First-principles data

HfCuGaAl (Pmmm), neutral Cu-on-Al antisite, 32-atom cell, from the pure elements by r²SCAN -> ΔE_f 0.86 eV
Cs2PdAuO4 (cesium palladium gold oxide) (Amm2, #38), neutral Cs interstitial (Cs_{i}), 32-atom supercell, elemental reference states by PET-OMAD-S (machine-learned potential) -> ΔE_f -2.12 eV
SrGaBi (Pnma), neutral Bi vacancy, 24-atom cell, from the pure elements by PET-OMat-S (machine-learned potential) -> ΔE_f 1.35 eV
BaBiLaNiO6 (Cm, #8), neutral O vacancy defect (Vac_{O}) (site 2 of 4), 30-atom supercell, elemental reference states by r²SCAN -> ΔE_f 1.41 eV
Cu7P (Fm-3m), neutral Cu vacancy (next to 10 Cu and 2 P), 32-atom cell, P-rich by WC (remark: doubtful: it includes the strain energy of another functional's geometry) -> ΔE_f 0.68 eV
Bi2Se3 (P21/m), neutral Bi vacancy (site 1 of 2), 40-atom cell, Se-rich by HSE (remark: doubtful: it includes the strain energy of another functional's geometry) -> ΔE_f 1.43 eV
S3Se2TeZn6 (C222, #21), neutral Se vacancy defect (Vac_{Se}), 24-atom supercell, elemental reference states by WC (remark: doubtful: it includes the strain energy of another functional's geometry) -> ΔE_f 3.63 eV
Y-Sc-Zn compound YSc3Zn8 (P3m1, #156), neutral Zn vacancy defect (Vac_{Zn}) (site 4 of 4), 36-atom supercell, elemental reference states by r²SCAN -> ΔE_f 1.56 eV
Cd2SnZn2Te5 (cadmium tin zinc telluride) (Cm, #8), neutral Zn on the Cd site (Zn_{Cd}), 30-atom supercell, elemental reference states by r²SCAN+D3(BJ) -> ΔE_f 0.04 eV
Au-Cu-Sn compound AuCu2Sn3 (P-3m1, #164), neutral Au interstitial (Au_{i}), 36-atom supercell, elemental reference states by r²SCAN -> ΔE_f 0.53 eV
Pb8Se3Te5 (P-4m2, #115), neutral Se vacancy defect (Vac_{Se}) (site 1 of 2), 32-atom supercell, elemental reference states by rVV10 (remark: doubtful: it includes the strain energy of another functional's geometry) -> ΔE_f 2.36 eV
As3PS3Y8 (R-3m, #166), neutral P on the S site (P_{S}), 30-atom supercell, elemental reference states by PET-OMat-S (machine-learned potential) -> ΔE_f 0.72 eV